Computed values

MoF5* → MoF4* + F* on the Mo/Si-terminated (110) surface of tetragonal MoSi2; optB88-vdW//rev-vdW-DF2 (remark: this method puts whole depositions too far uphill); ΔE_r (each adsorbed species calculated separately) -0.63 eV
bond scission of adsorbed CH2C that gives CHC* and H* on iridium (100); RPBE//rev-vdW-DF2 (remark: not checked against measurements); ΔE_r (each adsorbed species calculated separately) -0.23 eV
bond scission of adsorbed CF4 that gives CF3* and F* on platinum (111); rev-vdW-DF2 (remark: not checked against measurements); ΔE_r (each adsorbed species calculated separately) 0.44 eV
vitreous As2Se3, reaction As-Se + H2 → As-H + H-Se of one molecule with one As-Se bond, attack at the As of one AsSe3 unit, 2.45 Å bond taken as typical, leaving Se shared by 2 As with a bridging angle of 85°; r²SCAN on r²SCAN+rVV10 geometries (remark: the same calculation in r2SCAN+rVV10 missed its lab check on reaction energies; a learned potential made the glass); ΔE_rxn (vs. free molecule + empty glass, negative = favourable) 0.54 eV
H/Ge(110) at a coverage of one H on every top-layer Ge atom, etch step (*Ge)(*GeH)2GeH + Br(g) → (*Ge)(*GeH)2Ge• + HBr(g) (Br• taking H), 1.36 nm² surface cell; HSE06-D3(BJ)//r²SCAN+rVV10 (remark: not checked against measurements; other bonds change too; without the halogen atom's spin-orbit coupling); reaction energy from separated reactants to separated products -0.80 eV; reaction energy ΔE_r (free reactants to adsorbed products, desorption excluded) -1.14 eV
the reaction Al(N(CH3)2)F* → Al(N(CH3)2)* + F* on Al-terminated D023-ZrAl3(110); RPBE//rev-vdW-DF2 (remark: this method puts whole depositions too far uphill); ΔE_r (each adsorbed species calculated separately) 0.50 eV
Si(100)-2×1 surface with one OH and one H per dimer and all OH groups aligned on one side of the row, reaction O-H* + O-Zr(C5H5)(NMe2)2* → (O)2Zr(C5H5)(NMe2)* + HNMe2 (later ligand exchange; following O-H* + ZrCp(NMe2)3 → O-Zr(C5H5)(NMe2)2* + HNMe2; the grafted Zr is bonded to one O of the surface), 1.18 nm² supercell; r²SCAN+rVV10 (remark: not checked against measurements; may be largely strain); ΔE_rxn (to separated products) 0.02 eV; reaction energy to the adsorbed products, before desorption -0.61 eV; energy of desorption of the volatile reaction product 0.63 eV
the reaction HCO* → CO* + H* on Si/Ti-terminated Ti5Si3(0001); r²SCAN+rVV10//rev-vdW-DF2 (remark: not checked against measurements; run without spin, with rev-vdW-DF2's change with spin added; the program warned about an electronic state); ΔE_r (each adsorbed species calculated separately) -0.57 eV